Simulation summary

Within r2SCAN+rVV10, monoclinic HgPdO2 (#14) is found to have a magnetic moment of 0.00 Bohr magnetons per atom.

Within r2SCAN, triclinic MoSb2O8 (#2) is found to have an enthalpy of formation of -1.60 eV atom⁻¹.

Within PBEsol, monoclinic Ta3Ag (#12) is found to have a magnetic moment of 0.00 Bohr magnetons per atom.

Within r2SCAN+rVV10, tetragonal Mg2Ti7O2N7 (#139) is found to have a magnetic moment of 0.00 Bohr magnetons per atom.

tetragonal Zr3Sb (#123) (NM calculation) was studied in r2SCAN, where its density equals 7.18 g/cc, its cohesive energy Ec equals 5.42 eV atom⁻¹ and its N(EF) equals 0.967 per eV per atom.

Within r2SCAN+rVV10, tetragonal AcSi2 (#141) is found to have an enthalpy of formation of -0.63 eV atom⁻¹.

Within r2SCAN+rVV10, a (2 0 1) slab of orthorhombic LuMg2O2(BO3) (#55) is found to have a valence band maximum below the vacuum level of 5.13 eV.

Within r2SCAN, rhombohedral La2NiGeO6 (#148) is found to have a modulus of rigidity (G) of 73 GPa and a Young's modulus of 193 GPa.

Within r2SCAN+rVV10, orthorhombic CsRb2CaH5 (#71) is found to have an enthalpy of formation of -0.41 eV atom⁻¹.

Within r2SCAN, orthorhombic Ce7Y2Pt2Pa2O24 (#71) is found to have a density of 8.11 g/cc, a decomposition energy ΔEd (compound minus competing phases) of 35 meV/atom and a cohesive energy Ec of 6.90 eV atom⁻¹.

Hf3Ti2Si3 (P63/mcm) was studied in r2SCAN, where its density equals 8.76 g/cc, its decomposition energy ΔEd (compound minus competing phases) equals -20 meV/atom, its cohesive energy Ec equals 6.17 eV atom⁻¹ and its N(EF) equals 0.41 per eV per atom.

rhombohedral Mn3Fe2 (#166) was studied in r2SCAN, where its bulk modulus equals 99 GPa.

cubic Tm3Ni6Cu2 (#229) was studied in r2SCAN, where its density equals 10.10 g/cc, its decomposition energy ΔEd (compound minus competing phases) equals 21 meV/atom and its N(EF) equals 0.31 per eV per atom.

monoclinic SnV11S16 (#10) was studied in HSE06, where its calculated VBM–CBM gap equals 0.44 eV.

Within r2SCAN+rVV10, triclinic Bi2GaZrVO9 (#1) is found to have a density of 7.14 g/cc and a cohesive energy Ec of 5.48 eV atom⁻¹.

Within r2SCAN+rVV10, tetragonal Ba2Nd2Cd2H (#115) is found to have an enthalpy of formation of -0.36 eV atom⁻¹.

a monoclinic Rh5Bi8(1 0 0) slab (#12) was studied in r2SCAN+rVV10, where its work function Φ equals 4.09 eV.

Within HSE06, trigonal Ca7BeV4O12 (#156) is found to have a calculated VBM–CBM gap of 3.03 eV.

monoclinic NbReO6 (#4) was studied in r2SCAN+rVV10, where its volume equals 12.3 Å^3/atom.

hexagonal WN2 (#187) was studied in r2SCAN, where its density equals 12.32 g/cc, its decomposition energy ΔEd (compound minus competing phases) equals 108 meV/atom and its cohesive energy Ec equals 6.21 eV atom⁻¹. Experimentally, WN2 (hexagonal) has a density of 7700 kg/m³.

Within r2SCAN+U+rVV10, a monoclinic LiCuO2(1 0 0) slab (#12) is found to have an E_surf of 0.48 J/m^2.

Within r2SCAN+D4, Sc4Hf3S12 (C2/m) is found to have a density of 4.39 g/cc and a decomposition energy ΔEd (compound minus competing phases) of 29 meV/atom.

Within r2SCAN, CsNb12C8Se8 (P-3m1) is found to have a density of 6.02 g/cc, a decomposition energy ΔEd (compound minus competing phases) of 42 meV/atom, a cohesive energy Ec of 6.32 eV atom⁻¹ and a N(EF) of 0.36 per eV per atom.

monoclinic La23TcO24(O2)12 (#6) was studied in HSE06, where its calculated VBM–CBM gap equals 2.50 eV.

hexagonal NbReSi (#189) was studied in r2SCAN, where its volume equals 14.8 Å^3/atom.

Ti2Fe2Os2AlSb (P-4m2) was studied in r2SCAN, where its density equals 11.02 g/cc, its decomposition energy ΔEd (compound minus competing phases) equals 143 meV/atom and its cohesive energy Ec equals 5.50 eV atom⁻¹.

Within r2SCAN, tetragonal Ba2Pt2AgZn (#115) is found to have a magnetic moment of 0.00 Bohr magnetons per atom.

Within r2SCAN+rVV10, Sc5Bi4Te (I4/m) is found to have a volume of 26.4 Å^3/atom.

Within r2SCAN+U, a tetragonal Al2WO6(1 0 1) slab (#136) is found to have an E_surf of 1.22 J/m^2.

Within r2SCAN, monoclinic V5Si12 (#5) is found to have a volume of 13.5 Å^3/atom.

cubic CoIrGa2 (#225) (NM calculation) was studied in r2SCAN, where its volume equals 12.8 Å^3/atom.

orthorhombic Hf3Ta2C5 (#71) was studied in r2SCAN, where its density equals 13.41 g/cc, its decomposition energy ΔEd (compound minus competing phases) equals 11 meV/atom, its cohesive energy Ec equals 8.26 eV atom⁻¹ and its N(EF) equals 0.23 per eV per atom.